Computed values

Calculations on CrNNb (P4/nmm) with HSE06 yield an average DOS within approximately ±0.2 eV of the Fermi level of 0.274 states/eV per atom. With r2SCAN, we obtain for AlFe2Si (P4/mmm) an average DOS within approximately ±0.2 eV of the Fermi level of 0.838 states/eV per atom, a ⟨vF⟩ of 2.832 10⁵ m/s, a polycrystalline shear modulus in the Voigt-Reuss-Hill approximation of 148.0 GPa, a Hill Young's modulus EH of 366.5 GPa, a C11 of 405.4 GPa and a C12 of 154.6 GPa.